{"formula": "tetragonal HgBeSe2", "sg": "#122", "xc": "DFT-HSE06", "calculated least direct gap [eV]": 1.89, "calculated band gap with spin-orbit coupling [eV]": 1.78, "density [g/cm³]": 6.85, "energy above competing phases [meV/atom]": 34}
{"formula": "NaNiIO6", "sg": "P312", "xc": "DFT-r2SCAN", "calculated least direct gap [eV]": 1.85}
{"formula": "CdGeN2", "sg": "Pna21", "xc": "DFT-HSE06", "calculated least direct gap [eV]": 2.26}
{"formula": "tetragonal Pb3TiO5", "sg": "#129", "xc": "DFT-HSE06", "calculated least direct gap [eV]": 2.58}